Calculated properties

1. hexagonal CdBaOPo in P63mc, (10-10) biaxial strain, ε = +1.5%: r²SCAN+D3(BJ)-ATM theoretical band gap 1.1 eV
2. monoclinic Pb2Mg2Se3Te in Cm: B1WC theoretical band gap 1.7 eV
3. trigonal Bi2BaO6 in P-31m: WC theoretical band gap 1.5 eV [experimental value: optical gap 1.93 eV (diffuse reflectance)]
4. Hf4AsC2S in P-6m2: hybrid DFT (HSE06) theoretical band gap 0.0 eV